Computed values

When RhAsS(110) (P2_13) (8.1 Å film) is calculated with DFT (PBEsol), the E_vac − E_VBM is 4.53 eV. We ran DFT (r2SCAN) on SrHOCl(11-20) (P6_3mc) (8.2 Å film) and found that its E_vac − E_VBM is 6.13 eV. When Tl5LaS4(110) (C2/m) (8.1 Å film) is calculated with HISS, the E_vac − E_VBM is 5.57 eV. We ran DFT (r2SCAN) on the (110) surface of Al2SiTe (I-42d) (6.3 Å film) and found that its E_vac − E_VBM is 5.18 eV.